DFT results

When a substitutional As impurity at the O site (AsO) in zinc monoxide (charge +1, spin 1, about C1 symmetry, nucleus: O with 4 Zn at 1.94 to 2.00 Å, 3.2 Å from the atom with the most spin) is calculated with PBEsol on HSE06 geometries, the isotropic hyperfine interaction with the oxygen-17 nucleus is -10.8 MHz, the ¹⁷O axial hyperfine parameter b with A∥ = a + 2b is -6.18 MHz, the ¹⁷O quadrupolar coupling constant C$_Q$ is -1.13 MHz and the Voronoi spin population of the atom is 0.081 electrons.

When Sn-O bond breaking by acid hydrolysis (H$_3$O⁺, aqueous) in the Sn(OH)$_3$-OSn(OH)$_3$ cluster model of SnO$_2$ (reactants plus 6 explicit H2O, etchant conc. 1 M, hydrolysis route) is calculated with ωB97M-V/C-PCM//B3LYP-D4 (remark: this method missed its lab check; the change with temperature is unreliable; the metal has fewer neighbors than in many solids, so may react far more easily than its film; the metal may hold too few waters; ωB97M-V's barriers on metals are below measured ones; forms with a further bridge, which can be much lower, were left out), the log10 k (Eyring, per bond, k in s⁻¹, 80 °C, 1 M etchant) is 5.5 and the log10 k (Eyring, per bond, k in s⁻¹, 160 °C, 1 M etchant) is 6.9.

When the F-for-O substitution at a (11-20)-plane 180° domain wall in the R3c phase of LiNbO$_3$ (Y-wall geometry, charge state +1, defect at (0.25, 0.625, 0.875) in the paraelectric parent's rhombohedral setting, one defect per 82 Å² of wall area) is calculated with r2SCAN+rVV10 (remark: not checked against measurements), the E$_b$ of the pristine domain wall (same wall area) is 0.212 eV.

When an O atom (bonded to 2 In and 2 Zn; 3.46 Å from the defect) at an O vacancy (charge 0; the missing O was bonded to 4 In; nearest metals In at 1.9 Å, In at 2.2 Å, In at 2.6 Å, In at 2.7 Å and Zn at 3.2 Å) in amorphous In-Ga-Zn-O (In:Ga:Zn = 2:1:1) is calculated with r2SCAN meta-GGA (remark: not checked against measurements; a learned potential made the glass; with the core hole its sign may differ), the initial-state ΔBE(O 1s) vs. the O mean in the defect-free film is -0.11 eV and the defect-induced initial-state shift in the O 1s binding energy of the same atom is -0.19 eV.

We ran optB88-vdW//rev-vdW-DF2 on N adsorbed on the Ru(0001) surface with 1.9 preadsorbed EtCp ligands per nm² (lateral cell area: 1.59 nm²) (remark: the same calculation in rev-vdW-DF2 missed its lab check on clean surfaces; the clean surface's cell may differ in width) and found that its ΔE$_{ads}$ relative to the clean surface (positive = weaker adsorption) is 0.08 eV.

When the reaction Cu(acac)2* → Cu(CH3C(O)CHC(CH2)O)(acac)* + H* on Al-terminated θ-CuAl2(001) precovered with 21.9 Cu per nm² (1.83 nm² cell, acac: acetylacetonate) is calculated with harmonic transition-state theory on r2SCAN+rVV10//rev-vdW-DF2 (remark: the same calculation in rev-vdW-DF2 missed its lab check on clean surfaces' barriers; counts from the reactant's rearranged layer; the top may be too high, as its layer is in a higher form than the reactant's; the layer is metastable; may be too fast, as any rise to the separated fragments isn't counted), the log10 of the reaction probability per incident gas molecule at 300 °C is 0.0.

When O loss from NbOF$_2$⁺ to give NbF$_2$⁺ in the gas phase is calculated with ωB97M-V//ωB97X-D3(BJ) (remark: not checked against measurements; unsure, as CCSD(T) disagrees), the reaction energy for dissociation at 0 K is 6.23 eV.

We ran ωB97M-V//ωB97X-D3(BJ) on the gas-phase dissociative ionization e⁻ + ScCl3(OMe2) → ScCl2(OMe2)⁺ + Cl + 2 e⁻ (remark: not checked against measurements) and found that its reaction threshold energy from thermochemistry at 0 K is 11.22 eV.